{"formula": "CuPt-ordered Ga2PAs", "sg": "R3m, #160", "case": "(11-20) facet, d_slab = 5.9 Å", "xc": "DFT (PBE)", "electron affinity [eV]": 4.77}
{"formula": "Sr2N", "sg": "R-3m", "case": "(11-20) surface, 7.7 Å film", "xc": "DFT (PBE)", "electron affinity [eV]": 2.04}
{"formula": "HfO2", "sg": "P42/nmc", "case": "(100) surface, 3.6 Å film", "xc": "DFT (PBE)", "electron affinity [eV]": 2.25, "lab value": "HfO2 (phase not stated): electron affinity = 2.5 eV"}
{"formula": "Ti2N2O", "sg": "Cmc21, #36", "case": "(010) facet, d_slab = 12.1 Å", "xc": "DFT (PBE)", "electron affinity [eV]": 2.76}
{"formula": "Cd5S2Se2Te", "sg": "I-4m2, #119", "case": "(100) facet, d_slab = 6.5 Å", "xc": "DFT (PBE)", "electron affinity [eV]": 3.92}
{"formula": "CuTlSe2", "sg": "I-42d, #122", "case": "(110) facet, d_slab = 6.2 Å", "xc": "revPBE", "electron affinity [eV]": 4.55}
{"formula": "InGaSeTe", "sg": "P3m1, #156", "case": "two-dimensional structure, 3L", "xc": "HSE06@PBE", "remark": "doubtful", "electron affinity [eV]": 4.62}
{"formula": "2H-GaCuO2", "sg": "P63/mmc, #194", "case": "(10-10) facet, d_slab = 13.1 Å", "xc": "HSE06+D3(BJ)", "electron affinity [eV]": 3.92}
{"formula": "TiGeO4", "sg": "P21/c, #14", "case": "(001) facet, d_slab = 9.8 Å", "xc": "TPSS", "electron affinity [eV]": 4.64}
{"formula": "hafnium zirconate (HfZrO4)", "sg": "P21/c, #14", "case": "(001) facet, d_slab = 5.3 Å", "xc": "HSE06@PBE", "electron affinity [eV]": 2.55}
{"formula": "In3NP2", "sg": "P3m1, #156", "case": "(11-20) facet, d_slab = 5.9 Å", "xc": "r2SCAN meta-GGA", "electron affinity [eV]": 4.43}
{"formula": "3C-carborundum", "case": "(110) facet, H-passivated thin film, t = 15.5 Å", "xc": "DFT (PBE)", "electron affinity [eV]": 3.37}
{"formula": "CuPt-ordered In2SbAs", "sg": "R3m", "case": "(11-20) surface, 4.5 Å film", "xc": "RPBE", "electron affinity [eV]": 3.36}
{"formula": "Sn3SSe2", "sg": "P-3m1, #164", "case": "(10-10) facet, d_slab = 14.4 Å", "xc": "LAK", "electron affinity [eV]": 3.85}
{"formula": "LiCuS", "sg": "P63/mmc, #194", "case": "(11-20) facet, d_slab = 7.8 Å", "xc": "r2SCAN meta-GGA", "electron affinity [eV]": 2.98}
{"formula": "BiSbSe2Te", "sg": "R3m, #160", "case": "two-dimensional structure, layer number N = 1", "xc": "DFT-LDA", "remark": "doubtful", "electron affinity [eV]": 4.66}
{"formula": "NaSnN", "sg": "P63mc, #186", "case": "(11-20) facet, d_slab = 8.3 Å", "xc": "HSE06@PBE", "electron affinity [eV]": 2.74}
{"formula": "Ga3AlN4", "sg": "Cm, #8", "case": "(010) facet, d_slab = 6.3 Å", "xc": "HSE06@PBE", "electron affinity [eV]": 3.46}
{"formula": "α-cristobalite-like carbon dioxide", "case": "(100) facet, d_slab = 6.0 Å", "xc": "HSE06@PBE", "electron affinity [eV]": 2.74}
{"formula": "MnGeCl6", "sg": "R3, #146", "case": "two-dimensional structure, layer number N = 1", "xc": "DFT (PBEsol)", "electron affinity [eV]": 5.44}
{"formula": "germanium(IV) oxide (GeO2)", "case": "slab model of the (101) surface, approximately 7 Å thick, with Se on the outermost O sites", "xc": "LAK", "electron affinity [eV]": 4.38}
{"formula": "Bi3SbTe6", "case": "two-dimensional structure", "xc": "DFT (PBE)", "electron affinity [eV]": 4.29}
{"formula": "MgTaNbO6", "sg": "P-421m, #113", "case": "(001) facet, d_slab = 9.2 Å", "xc": "WC", "electron affinity [eV]": 5.67}
{"formula": "ScGaN2", "sg": "P3m1", "case": "(11-20) surface, 6.7 Å film", "xc": "DFT (PBEsol)", "electron affinity [eV]": 2.46}